When SrAu2Zn2 (space group P4/nmm) is calculated with DFT-r2SCAN, the heat of formation is -0.55 eV/atom.
We ran DFT-r2SCAN on CaMg<sub>3</sub>C<sub>6</sub> (space group No. 6) and found that its heat of formation is -0.06 eV/atom.
We ran DFT (LDA) on CuSn<sub>2</sub>As<sub>3</sub> (space group No. 9) (remark: doubtful: it includes the strain energy of another functional's geometry) and found that its heat of formation is -0.03 eV/atom.
We ran MS2 on HfP<sub>2</sub>O<sub>6</sub>ClF (space group No. 156) (remark: doubtful: it includes the strain energy of another functional's geometry) and found that its heat of formation is -2.48 eV/atom.
When Pt<sub>2</sub>Cu (space group No. 63) is calculated with MS1 (remark: doubtful: it includes the strain energy of another functional's geometry), the heat of formation is -0.11 eV/atom.
We ran PET-OMat-S (machine-learned potential) on Ni<sub>2</sub>SeTe<sub>2</sub> (space group No. 2) and found that its heat of formation is -0.16 eV/atom.
We ran mBEEF on BaAl<sub>2</sub>S<sub>4</sub> (space group No. 125) (remark: doubtful: it includes the strain energy of another functional's geometry) and found that its heat of formation is -1.75 eV/atom.
We ran DFT-r2SCAN on Ag<sub>7</sub>AuGe<sub>2</sub>Sb (space group No. 8) and found that its heat of formation is 0.12 eV/atom.
We ran MACE-MPA-0 (machine-learned potential) on Ti4Co2Al5 (space group P2/m) and found that its heat of formation is -0.44 eV/atom.
We ran DFT-HSE06 on Ti<sub>2</sub>NbAl<sub>5</sub> (space group No. 139) (remark: doubtful: it includes the strain energy of another functional's geometry) and found that its heat of formation is -0.45 eV/atom.
We ran DFT-r2SCAN on Ga5Sb2AsSe3 (space group Pmm2) and found that its heat of formation is -0.45 eV/atom.
We ran DFT-HSE06 on InAl<sub>2</sub>PSb<sub>2</sub> (space group No. 156) and found that its heat of formation is -0.26 eV/atom.
When SrMo3W3S8 (space group P1) is calculated with mBEEF (remark: doubtful: it includes the strain energy of another functional's geometry), the heat of formation is -0.84 eV/atom.
We ran DFT (LDA) on a 2D form of Pt<sub>3</sub>Se<sub>4</sub>Te<sub>2</sub> (space group No. 8) (1 monolayer) (remark: doubtful: it includes the strain energy of another functional's geometry) and found that its heat of formation is -0.17 eV/atom.
We ran DFT-HSE06 on Co<sub>2</sub>AuCu<sub>3</sub>Sn<sub>6</sub> (space group No. 149) (remark: doubtful: it includes the strain energy of another functional's geometry) and found that its heat of formation is 0.06 eV/atom.
When SnPb<sub>3</sub>Se<sub>4</sub> (space group No. 12) is calculated with rVV10, the heat of formation is -0.36 eV/atom.
We ran DFT-PBEsol on Tl<sub>4</sub>Ga<sub>4</sub>S<sub>6</sub>TeSe (space group No. 8) and found that its heat of formation is -0.33 eV/atom.
We ran DFT (LDA) on Y3In3SeS5 (space group Cm) (remark: doubtful: it includes the strain energy of another functional's geometry) and found that its heat of formation is -1.46 eV/atom.
We ran DFT (LDA) on Mo4BSi (space group P4/mcc) (remark: doubtful: it includes the strain energy of another functional's geometry) and found that its heat of formation is -0.30 eV/atom.
We ran DFT-HSE06 on Sc<sub>2</sub>InN (space group No. 63) (remark: doubtful: it includes the strain energy of another functional's geometry) and found that its heat of formation is -1.23 eV/atom.
When MgTaNi2 (space group P4/mmm) is calculated with r2SCAN+rVV10, the heat of formation is -0.15 eV/atom.
We ran vdW-DF3-opt1 on Ca<sub>2</sub>AuGe<sub>2</sub> (space group No. 12) (remark: doubtful: it includes the strain energy of another functional's geometry) and found that its heat of formation is -0.76 eV/atom.
When Ga<sub>3</sub>PAs<sub>2</sub> (space group No. 5) is calculated with DFT-PBEsol, the heat of formation is -0.34 eV/atom.
When Ag4TeSeS4 (space group No. 8) is calculated with PET-OMat-S (machine-learned potential), the heat of formation is 0.01 eV/atom.